Relaxed structures from a DFT study of the aqueous equilibrium [Pb(C2H4NO2)(H2O)3]⁺ ⇌ [Pb(C2H4NO2)(OH)(H2O)] + H2O + H⁺; ligand, in any protonation state: glycinate

They can include metastable forms and fragments. Learned potentials proposed many of the starting structures.

A dissolved species (2 C, 5 H, 1 N, 3 O and 1 Pb atoms, singlet), relaxed in B3LYP-D4 in a continuum of water:
12
pbc="F F F"
Pb 0.474 -0.44 2.146
N -0.75 -0.972 0.045
C -0.591 0.115 -0.927
C -0.451 1.497 -0.277
O -0.113 1.549 0.958
O -0.639 2.5 -0.991
H -1.735 -1.093 0.298
H -0.434 -1.863 -0.346
H 0.336 -0.053 -1.498
H -1.42 0.151 -1.65
O 2.278 -0.602 0.838
H 3.044 -0.788 1.404

A dissolved species (2 C, 7 H, 1 N, 4 O and 1 Pb atoms, singlet), relaxed in B3LYP-D4 in a continuum of water:
15
pbc="F F F"
Pb 1.853 -0.198 -0.385
N -0.62 -0.396 -0.674
C -1.273 -0.781 0.581
C -0.42 -1.723 1.442
O 0.833 -1.776 1.206
O -0.996 -2.359 2.348
H -0.772 -1.106 -1.396
H -1.008 0.478 -1.036
H -2.255 -1.249 0.415
H -1.439 0.126 1.184
O 1.166 1.753 -2.205
O 1.478 1.431 1.109
H 0.747 1.171 1.691
H 0.739 2.469 -1.707
H 1.966 2.16 -2.574

A dissolved species (2 C, 9 H, 1 N, 5 O and 1 Pb atoms, singlet), relaxed in B3LYP-D4 in a continuum of water:
18
pbc="F F F"
Pb 0.159 0.552 2.312
N 0.111 1.102 -1.788
C -0.163 -0.334 -1.708
C -0.911 -0.738 -0.441
O -1.282 0.182 0.362
O -1.101 -1.961 -0.236
H -0.756 1.62 -1.949
H 0.708 1.29 -2.596
H -0.74 -0.719 -2.569
H 0.793 -0.881 -1.699
O -0.851 -1.945 2.537
O 1.745 -0.783 1.49
O 1.133 2.099 0.51
H -1.054 -2.094 1.579
H -1.717 -1.897 2.971
H 2.382 -0.235 1.005
H 0.782 2.999 0.594
H 0.762 1.744 -0.375

A dissolved species (2 C, 5 H, 1 N, 3 O and 1 Pb atoms, singlet), relaxed in B3LYP-D4 in a continuum of water:
12
pbc="F F F"
Pb -1.243 1.765 -0.177
N 0.024 -0.184 -1.053
C 1.234 -0.421 -0.258
C 1.086 -0.007 1.211
O 0.144 0.807 1.515
O 1.912 -0.454 2.029
H -0.627 -0.969 -0.971
H 0.252 -0.09 -2.046
H 2.054 0.189 -0.67
H 1.557 -1.472 -0.294
O -2.762 0.206 0.32
H -3.631 0.63 0.395

A dissolved species with 12 outer waters (2 C, 31 H, 1 N, 16 O and 1 Pb atoms, singlet), relaxed in B3LYP-D4 in a continuum of water:
51
pbc="F F F"
Pb 1.391 -1.262 -1.373
N -0.988 -0.738 -1.826
C -1.808 -0.698 -0.618
C -1.331 -1.65 0.476
O -0.228 -2.257 0.313
O -2.054 -1.749 1.5
H -1.262 -1.499 -2.459
H -1.073 0.138 -2.349
H -2.869 -0.917 -0.82
H -1.766 0.315 -0.187
O 1.658 0.709 -3.159
O 1.515 0.538 -0.001
H 1.563 0.279 0.944
H 0.837 1.262 -3.124
H 2.344 1.239 -2.68
O -1.206 -3.105 3.745
H -0.257 -3.212 3.531
H -1.556 -2.673 2.927
O -0.047 2.619 -0.29
H 0.517 1.795 -0.131
H -0.681 2.678 0.462
O -0.777 -2.821 -4.073
H -0.016 -2.291 -4.41
H -0.369 -3.581 -3.631
O 1.489 -0.124 2.79
H 1.519 -1.103 2.75
H 0.539 0.085 2.94
O 1.867 4.438 -0.953
H 1.106 3.866 -0.676
H 1.573 4.866 -1.77
O -1.434 -1.019 5.507
H -1.37 -1.834 4.943
H -2.301 -1.077 5.938
O 1.297 -2.915 2.46
H 2.019 -3.51 2.21
H 0.757 -2.779 1.64
O 3.284 2.014 -1.372
H 2.72 1.481 -0.744
H 2.915 2.92 -1.297
O -1.762 2.773 1.887
H -2.699 2.78 1.643
H -1.639 1.94 2.406
O 1.275 -1.239 -5.078
H 2.098 -1.723 -5.244
H 1.52 -0.529 -4.441
O -1.255 0.402 3.151
H -1.388 0.058 4.066
H -1.621 -0.305 2.578
O -0.673 2.108 -2.847
H -0.544 2.391 -1.902
H -0.83 2.918 -3.353

A dissolved species with 12 outer waters (2 C, 29 H, 1 N, 15 O and 1 Pb atoms, singlet), relaxed in B3LYP-D4 in a continuum of water:
48
pbc="F F F"
Pb 1.085 -1.35 2.325
N 0.264 -2.176 0.085
C -0.315 -1.075 -0.685
C -1.034 -0.061 0.198
O -0.761 -0.048 1.44
O -1.835 0.743 -0.339
H -0.458 -2.885 0.25
H 1.028 -2.613 -0.432
H 0.485 -0.522 -1.196
H -1.012 -1.425 -1.459
O 2.611 -0.397 0.945
H 3.312 -0.029 1.514
O 4.078 1.026 3.097
H 4.448 0.443 3.776
H 3.124 1.11 3.328
O 1.325 1.162 3.417
H 0.975 1.886 2.824
H 0.885 1.282 4.272
O -2.545 -3.206 0.212
H -3.09 -3.959 0.481
H -2.883 -2.953 -0.68
O 1.88 1.86 -0.306
H 1.784 1.601 -1.249
H 2.127 1.011 0.159
O 0.535 3.092 1.702
H -0.437 3.093 1.544
H 0.932 2.707 0.882
O -2.664 0.155 -2.814
H -2.381 0.449 -1.904
H -3.326 0.796 -3.114
O -0.323 -0.038 -4.262
H -0.245 -0.979 -4.48
H -1.172 0.035 -3.762
O -3.468 -2.442 -2.3
H -3.205 -1.516 -2.524
H -3.063 -2.989 -2.99
O 3.096 -1.349 -1.474
H 2.989 -1.01 -0.534
H 4.05 -1.454 -1.602
O 1.98 0.778 -2.901
H 2.381 -0.02 -2.485
H 1.157 0.464 -3.341
O -2.221 1.107 3.446
H -1.575 1.376 4.116
H -1.683 0.667 2.744
O -2.254 2.953 1.283
H -2.176 2.196 0.654
H -2.406 2.502 2.139

A dissolved species with 12 outer waters (2 C, 33 H, 1 N, 17 O and 1 Pb atoms, singlet), relaxed in B3LYP-D4 in a continuum of water:
54
pbc="F F F"
Pb -0.402 0.429 -2.642
N -2.739 0.695 -1.804
C -3.04 -0.226 -0.703
C -2.324 -1.573 -0.82
O -1.324 -1.659 -1.599
O -2.74 -2.519 -0.107
H -3.373 0.538 -2.591
H -2.854 1.67 -1.507
H -4.119 -0.412 -0.597
H -2.692 0.221 0.241
O -0.569 3.032 -2.932
O 0.173 1.021 -0.524
H -0.031 0.356 0.164
H -1.196 3.349 -2.242
H 0.335 3.305 -2.64
O 2.998 -1.122 -2.173
H 2.342 -1.739 -1.759
H 3.835 -1.61 -2.178
O 3.447 1.307 1.849
H 3.267 1.299 0.871
H 4.12 1.992 1.978
O -2.278 -2.06 2.643
H -1.561 -1.401 2.477
H -2.619 -2.238 1.742
O 1.135 -2.79 -1.016
H 1.294 -2.715 -0.047
H 0.254 -2.381 -1.171
O 0.94 1.853 2.915
H 0.527 2.44 2.243
H 1.858 1.711 2.582
O 1.506 -2.638 1.736
H 2.353 -2.768 2.189
H 0.868 -3.29 2.131
O -0.509 -4.249 2.575
H -1.162 -3.525 2.725
H -0.719 -4.55 1.658
O 2.074 3.508 -2.274
H 2.293 4.282 -1.734
H 2.397 2.731 -1.754
O -0.179 -0.464 1.885
H 0.206 0.322 2.341
H 0.528 -1.148 1.879
O -1.098 -4.725 -0.106
H -0.277 -4.397 -0.513
H -1.71 -3.946 -0.158
O -0.23 3.239 0.743
H 0.435 3.873 0.434
H -0.057 2.39 0.208
O 2.742 1.283 -0.777
H 2.985 0.467 -1.272
H 1.747 1.162 -0.624
O -2.376 3.61 -0.909
H -2.801 4.477 -0.836
H -1.685 3.586 -0.201
